Calculated properties

Q: What does r²SCAN+rVV10 give for Pca2₁ ZrO₂ with 6.25% Ca on cation sites, compensated by vacancies on 3.12% of O sites ((001) layer biaxially strained by +2%, one Zr₃₀Ca₂O₆₂ quasirandom cell, no configurational averaging) (remark: the polar phase is strongly distorted)?
A: The mean Bader charge of Ca is 1.60 e, the mean Bader charge of Zr is 2.69 e and the mean Bader charge of O is -1.35 e.